orthorhombic CuCaP2 (Cmcm)
functional: DFT (r2SCAN)
zz component of the Ca electric-field-gradient tensor in its principal axis system: 1.22 ×10²¹ V/m²
η_Q(Ca): 0.03
magnitude of C_Q(Ca): 1.20 MHz
highest-frequency Ca NQR line: 0.258 MHz
zz component of the Cu electric-field-gradient tensor in its principal axis system: 2.22 ×10²¹ V/m²
η_Q(Cu): 0.93

monoclinic PtRh2Mo2 (C2/c)
functional: DFT (r2SCAN)
zz component of the Mo electric-field-gradient tensor in its principal axis system: -2.22 ×10²¹ V/m²
η_Q(Mo): 0.91
magnitude of C_Q(Mo): 1.18 MHz
highest-frequency Mo NQR line: 0.317 MHz
zz component of the Rh electric-field-gradient tensor in its principal axis system: -2.07 ×10²¹ V/m²
η_Q(Rh): 0.74

Ba2FeNbO6 (P-3m1)
functional: r²SCAN+U
net magnetization: 0.2 μB per atom

rhombohedral Mn2Fr3I8 (R-3m)
functional: r²SCAN+U+rVV10
volume: 47 Å³/atom

Ag2WO4 (Pnnm)
functional: r²SCAN+SOC
valence-band spin splitting Δ_v: 0.00 meV
valence-band spin-splitting strength α_v: 0.00 eV Å
SOC-induced conduction-band spin splitting: 0.00 meV
spin-splitting parameter α of the conduction band: 0.00 eV Å

orthorhombic GaBiS3 (Ama2)
functional: r²SCAN shifted to the HSE06 gap+SOC
calculated absorption onset energy minus bandgap: 0.24 eV
direct optical absorption onset E_onset at 10 μm⁻¹: 2.56 eV
α_direct at λ = 589 nm: 0.00 per μm
ideal solar cell efficiency for a 0.5 μm thick absorber with direct absorption only: 16.2 %

monoclinic Ga5Pt11 (P2/m)
functional: DFT (r2SCAN)
density of electronic states at ε_F: 0.39 per eV per atom

monoclinic W2La5O12 (C2/m)
functional: r²SCAN+U
compression modulus: 150 GPa

orthorhombic IrRhNiTa (Pmmm)
functional: DFT (r2SCAN)
5d orbital population per Ir atom (occupied states): 8.0
Ir 5d-band center vs. E_F (occupied states): -3.51 eV

tetragonal Ga3Zn4MgY2 (P-4m2)
functional: DFT (r2SCAN)
L*: 78
color coordinate a*: 0.00
b*: 1
chroma in the CIE L*a*b* colour space: 1

cubic Ti2AuS4 (Fd-3m)
functional: DFT (r2SCAN)
remark: metallic, and in good metals electrons carry most of the heat
bulk modulus divided by modulus of rigidity: 3.57
v_l: 5.09 km s⁻¹
transverse acoustic velocity: 2.30 km s⁻¹
v_m: 2.59 km s⁻¹
Debye temperature: 288 K
κ_min: 0.75 W/mK

monoclinic AgPtSr4 (C2/c)
functional: DFT (r2SCAN)
density of electronic states at ε_F: 0.61 per eV per atom

Ba4Rh2CuZn (P-6m2)
functional: r²SCAN+rVV10
3d orbital population per Zn atom (occupied states): 10
Zn 3d-band center vs. E_F (occupied states): -7.34 eV

monoclinic TiPuK2Te4 (P2/m)
functional: r²SCAN+rVV10
volume: 34 Å³/atom

LiTlMnBr6 (P312)
functional: r²SCAN+U+rVV10
convex hull distance ΔE_hull: 51 meV per atom
density: 5.16 g/cc
SOC-corrected formation energy: -1.000 eV/atom

tetragonal Al4Ni15Ge (P4/mmm)
functional: DFT (r2SCAN)
μ_0M: 0.21 T
spin polarisation at the Fermi level: -64 %

monoclinic Ni2La3Ca2 (C2/m)
functional: DFT (r2SCAN)
plasma energy ħω_p: 2.15 eV
root-mean-square Fermi velocity: 3.21 ×10⁵ m/s
ρ_0λ product: 37.0 ×10⁻¹⁶ Ω m²
smallest principal plasma frequency: 1.66 eV
ω_p,max: 2.74 eV
figure of merit ρλ along the optimal transport axis: 25.1 ×10⁻¹⁶ Ω m²

orthorhombic Au3PtSc4 (Pmmm)
functional: DFT (r2SCAN)
average QTAIM atomic volume of Sc: 10.7 Å3
average QTAIM atomic volume of Pt: 27.4 Å3
average QTAIM atomic volume of Au: 27.1 Å3

orthorhombic GaRh2Sc6 (Immm)
functional: DFT (r2SCAN)
density of electronic states at ε_F: 0.93 per eV per atom

monoclinic CaGe2F6 (C2/c)
functional: DFT (r2SCAN)
zz component of the Ca electric-field-gradient tensor in its principal axis system: 1.89 ×10²¹ V/m²
η_Q(Ca): 0.81
magnitude of C_Q(Ca): 1.86 MHz
highest-frequency Ca NQR line: 0.371 MHz
zz component of the Ge electric-field-gradient tensor in its principal axis system: -18.2 ×10²¹ V/m²
η_Q(Ge): 0.03

triclinic MoBr2Cl3 (P-1)
functional: hybrid DFT (HSE06)
magnitude of the largest Mo magnetic moment within atomic spheres: 0.69 Bohr magnetons

tetragonal Ir3MgCa2Si4 (P-4m2)
functional: DFT (r2SCAN)
plasma energy ħω_p: 4.32 eV
root-mean-square Fermi velocity: 4.91 ×10⁵ m/s
ρ_0λ product: 14.0 ×10⁻¹⁶ Ω m²
smallest principal plasma frequency: 2.97 eV
ω_p,max: 4.85 eV
figure of merit ρλ along the optimal transport axis: 11.1 ×10⁻¹⁶ Ω m²

TiV2Fe3 (P4/mmm)
functional: DFT (r2SCAN)
volume: 13 Å³/atom

trigonal ErTmO2CN2 (P3m1)
functional: r²SCAN shifted to the HSE06 gap
remark: 4f levels left out
direct optical absorption onset E_onset at 1 μm⁻¹: 6.13 eV
calculated absorption onset energy minus bandgap: 0.87 eV
direct optical absorption onset E_onset at 10 μm⁻¹: 6.49 eV
α_direct at λ = 589 nm: 0.00 per μm
ideal solar cell efficiency for a 0.5 μm thick absorber with direct absorption only: 0.0 %